DFT results

Crystal	Space group	Case	Method	Remark	Result
BaSrHfS₄	Cmcm, no. 63	-	HISS	doubtful: it includes the strain energy of another functional's geometry	energy difference ΔE with respect to the I4mm ordered configuration 0.775 meV/atom
Zr₆TiV₃Ag₂	Pmm2, no. 25	-	SevenNet-l3i5 (machine-learned potential)	-	energy difference ΔE with respect to the I4mm ordered configuration -0.998 meV/atom
BaSrMgS₂I₂	Cmmm, no. 65	-	vdW-DF-cx	doubtful: it includes the strain energy of another functional's geometry	energy difference ΔE with respect to the I4mm ordered configuration -0.664 meV/atom
SrLaVO₄	Cmcm, no. 63	-	PBEsol	-	energy difference ΔE with respect to the I4mm ordered configuration 2.009 meV/atom; Poisson's ratio from the Hill-averaged bulk and shear moduli 0.288; polycrystalline longitudinal sound velocity 6.456 km/s; polycrystalline shear wave velocity 3.524 km/s; Debye temperature from elastic wave velocities 496.9 K
SrRh2SiGe	Fmm2	Fmm2 order	SG4	doubtful: it includes the strain energy of another functional's geometry	energy difference ΔE with respect to the I4mm ordered configuration -0.381 meV/atom
VWMoPd	P4/nmm, no. 129	-	SOGGA	doubtful: it includes the strain energy of another functional's geometry	energy difference ΔE with respect to the I4mm ordered configuration 40.13 meV/atom
W₂IrRh₃Al₂	Amm2, no. 38	-	AM05	doubtful: it includes the strain energy of another functional's geometry	energy difference ΔE with respect to the I4mm ordered configuration 1.535 meV/atom
Nb₃VCr₂Co₂	Pmm2, no. 25	-	HSE12s	doubtful: it includes the strain energy of another functional's geometry	energy difference ΔE with respect to the I4mm ordered configuration -29.23 meV/atom